Simulation summary

DFT-r2SCAN gives Mg2TiAu3(101) surface (space group P4/mmm) (t_film = 12.0 Å) a work function φ of 3.98 eV. HISS predicts that Ni2HfGe2(100) surface (space group I4/mmm) (t_film = 5.7 Å) has a work function φ of 4.66 eV. HSE12 gives a (101) film of Au2In (about 9 Å thick, with Sn for the outermost In) a work function φ of 4.68 eV. Experiment gives Sn (β, I41/amd) a work function of 4.39 eV (photoelectric threshold). vdW-DF2 gives the (11-20) surface of hcp Sn (space group P63/mmc) (11.8 Å film) a work function φ of 4.38 eV. OFR2 predicts that Ir5Rh4(001) surface (space group Immm) (t_film = 22.8 Å) has a work function φ of 5.39 eV. WC predicts that L10 CoNi(110) surface (space group P4/mmm) (t_film = 10.3 Å) has a work function φ of 4.62 eV. optB86b-vdW gives LaNiCuAl2(100) surface (space group P4/nmm) (t_film = 8.4 Å) a work function φ of 3.87 eV. DFT-PBEsol gives Nb5Mo4Al(110) surface (space group P4/mmm) (t_film = 9.1 Å) a work function φ of 4.64 eV. DFT-PBEsol gives TaNb2W2Mo(010) surface (space group Cmmm) (t_film = 11.4 Å) a work function φ of 4.70 eV. DFT-PBEsol predicts that the (101) surface of Rh4PdGa5 (space group P4/mmm) (11.6 Å film) has a work function φ of 4.16 eV. DFT-r2SCAN gives Mn3Co5Ni2(110) surface (space group P4/mmm) (t_film = 5.2 Å) (remark: not the ground state) a work function φ of 4.42 eV. DFT-HSE06 predicts that a thin film exposing the (001) face of ZnInGa (~12 Å thick, indexed on the ordered crystal's axes, outermost Ga replaced by Cd) has a work function φ of 3.68 eV. DFT-r2SCAN gives the (110) surface of V3AsN (space group Cmcm) (11.7 Å film) a work function φ of 3.86 eV. HISS predicts that NbMoN(100) surface (space group P4/nmm) (t_film = 10.8 Å) has a work function φ of 3.75 eV. DFT-PBEsol predicts that AuCrTe2(10-10) surface (space group R-3m) (t_film = 5.7 Å) has a work function φ of 4.75 eV. DFT-HSE06 gives YHf5N6(010) surface (space group C2/m) (t_film = 9.6 Å) a work function φ of 3.19 eV. DFT-HSE06 gives Y3MnAl3Ge2(10-10) surface (space group P-62m) (t_film = 11.9 Å) (remark: not the ground state) a work function φ of 2.90 eV. DFT-HSE06 predicts that a thin film exposing the (111) face of SrTl3 (≈8-Å-thick layer) has a work function φ of 3.21 eV. DFT-HSE06 predicts that a thin film exposing the (110) face of Pd3Te (roughly 14 Å in thickness, outermost Pd sites occupied by Pt) (remark: doubtful: the cells may differ in a second way, such as a distortion that only some of them made, so their differences needn't come from the stated change) has a work function φ of 4.76 eV. DFT (LDA) predicts that CuZnBi(110) surface (space group F-43m) (t_film = 10.9 Å) has a work function φ of 4.55 eV. DFT-PBEsol predicts that the (110) surface of Hf3ZrFe4 (space group P4/mmm) (8.8 Å film) has a work function φ of 4.33 eV. r²SCAN+rVV10 predicts that Rh2Co(10-10) surface (space group P-3m1) (t_film = 4.6 Å) has a work function φ of 4.79 eV. DFT-PBEsol gives a thin film exposing the (110) face of ScPt2In (≈7-Å-thick layer) a work function φ of 4.34 eV. MGGAC predicts that Nb2CrMn(110) surface (space group Fm-3m) (t_film = 10.8 Å) has a work function φ of 4.58 eV.